First-principles data

Q: What does r2SCAN+rVV10 give for B2F8H6N2 (space group P-1)?
A: The incompressibility is 34 GPa.

Q: What does r2SCAN+rVV10 give for Al2As3K3 (space group P21/m)?
A: The incompressibility is 23 GPa.

Q: What does r²SCAN give for MgPd2Sr2Zn (space group Ibam)?
A: The incompressibility is 41 GPa.

Task: estimate the r²SCAN result for Cr2Ga (space group I4/mmm).
Answer: incompressibility 98 GPa

Q: What does r²SCAN give for Er3FeGe3 (space group Cmcm)?
A: The incompressibility is 91 GPa.

Task: estimate the r²SCAN result for Au6La2Sr (space group P6/mmm).
Answer: incompressibility 76 GPa

Q: What does r²SCAN give for CuPd3Sb8 (space group R-3)?
A: The incompressibility is 89 GPa.

Task: estimate the r²SCAN result for Gd2SiO4Te (space group Pbcm).
Answer: incompressibility 119 GPa